First-principles data

When AgPt2YO4 (I4/mmm) is calculated with MACE-MPA-0 (machine-learned potential), the lowest Γ-point phonon frequency excluding acoustic modes (imaginary reported as negative) is 43.32 1/cm.

When HfRe2 (P63/mmc) (-0.75% (0001) biaxial strain) is calculated with SevenNet-l3i5 (machine-learned potential), the lowest Γ-point phonon frequency excluding acoustic modes (imaginary reported as negative) is 57.57 1/cm.

When Li2CaMgP2O8 (P-3) is calculated with SevenNet-0 (machine-learned potential), the lowest Γ-point phonon frequency excluding acoustic modes (imaginary reported as negative) is -64.72 1/cm.

We ran SevenNet-0 (machine-learned potential) on Hf5As5O2 (C2/m) and found that its lowest Γ-point phonon frequency excluding acoustic modes (imaginary reported as negative) is 30.16 1/cm.

When Heusler VMn2Al (Fm-3m) is calculated with DFT-PBEsol (remark: doubtful), the lowest Γ-point phonon frequency excluding acoustic modes (imaginary reported as negative) is 256.3 1/cm.

We ran PET-OMAD-S (machine-learned potential) on Al6Sb5Bi (P-4m2) and found that its lowest Γ-point phonon frequency excluding acoustic modes (imaginary reported as negative) is 40.29 1/cm.

We ran DFT-PBEsol on dhcp Pd and found that its lowest Γ-point phonon frequency excluding acoustic modes (imaginary reported as negative) is 56.22 1/cm.

We ran CHGNet 0.3.0 (machine-learned potential) on KRbCo2O3 (R-3m) (remark: not the ground state) and found that its lowest Γ-point phonon frequency excluding acoustic modes (imaginary reported as negative) is -77.20 1/cm.